Computed values

HfF4(100), top Hf atom (originally bonded to 6 F) carrying 3 OH (the surface has 3 F fewer), 1.52 nm² surface cell by r2SCAN+rVV10 -> Bader charge on Hf 2.83 e, total ligand charge by Bader partitioning -1.91 e, outward displacement Δz of the hafnium atom 0.06 Å, shortest Hf–surface bond length 2.07 Å, residual coordination number of the Hf atom to the surface 3